{"formula": "Co2FeAl", "sg": "Fm-3m", "case": "-1.5% uniaxial strain along [111]", "xc": "DFT (r2SCAN)", "lowest ω_opt(Γ) (< 0 if imaginary) [cm⁻¹]": 254.7}
{"formula": "LaPbSbO6", "sg": "P312", "case": "at 20 GPa", "xc": "DFT (r2SCAN)", "lowest ω_opt(Γ) (< 0 if imaginary) [cm⁻¹]": -84.41, "mean high-frequency relative permittivity": 4.098, "polarization-averaged long-wavelength refractive index": 2.024, "linear birefringence (e-ray index minus o-ray index)": -0.144}
{"formula": "GeInTe2", "sg": "R-3m", "case": "-0.5% uniaxial strain along [1-100]", "xc": "PET-OMat-S (machine-learned potential)", "lowest ω_opt(Γ) (< 0 if imaginary) [cm⁻¹]": 50.98}
{"formula": "gamma′-AlNi3", "sg": "Pm-3m", "case": "+3.6% biaxial strain in the (110) plane", "xc": "DFT-PBEsol", "lowest ω_opt(Γ) (< 0 if imaginary) [cm⁻¹]": 183.7}